First-principles data

α-Al2O3, interstitial Cu paired with a Mg-on-Al substitution, charge +1, spin 1/2, about C1 symmetry, nucleus: Cu with 6 O at 1.94 to 2.09 Å, 1 Mg at 2.20 Å and 1 Al at 2.26 Å, part of the defect and with the most spin by DD-PBE0 on HSE06 geometries (remark: not checked against measurements) -> quadrupole coupling eQVzz/h of ⁶³Cu 132 MHz
3C-SiC, Cu-on-Si substitution, 3C polytype, charge +1, spin 1, about C3v symmetry, nucleus: Cu with 4 C at 2.00 to 2.03 Å, part of the defect and with the most spin by HSE06 (remark: not checked against measurements) -> quadrupole coupling eQVzz/h of ⁶³Cu -52.5 MHz, field-gradient asymmetry η 0.00
monoclinic HfO2 (P21/c), Ba on Hf's site next to interstitial Cu, charge +1, spin 1, about C1 symmetry, nucleus: Cu with 4 O at 1.90 to 1.93 Å and 2 Hf at 2.55 to 2.56 Å, part of the defect and with the most spin by r2SCAN on HSE06 geometries (remark: not checked against measurements) -> quadrupole coupling eQVzz/h of ⁶³Cu 9.55 MHz